| crystal | functional | result |
|---|---|---|
| NH on S's site in free-standing monolayer 1T-SnS2 | dielectric-dependent range-separated hybrid r²SCAN | most stable charge with Fermi level in mid gap 0.00 e; only stable charge 0.00 e |
| NH_Te defect in free-standing single-layer 2H-MoTe2 | rev-vdW-DF2 | most stable charge with Fermi level in mid gap 0.00 e |